First-principles data

Formula	Symmetry	Case	Functional	Remark	Result
TaNbC2	P-6m2	-	PBEsol	without LO-TO splitting	top zone-centre optical mode 745 cm⁻¹
ZrPt₄S₇Se₃	P3m1	-	HSE06	doubtful: the smearing may have much effect on the result	calculated E_gap 0.15 eV
Sc₃CuO	Cmcm	at 3 GPa	r2SCAN	-	average volume per atom 15.7 Å³ per atom
AlNb₃	Immm	-	r2SCAN	-	average volume per atom 17.6 Å³ per atom